## WSi2 (I4/mmm), Si on W's site paired with one W vacancy
DFT (r2SCAN) results
remark: not checked against measurements; a lower path may exist
ΔV_m for basal-plane hops: 9.2 Å³
ν* (Vineyard), ⊥ c: 17 THz
modulus of the saddle-point imaginary phonon frequency for migration perpendicular to the c axis: 3.2 THz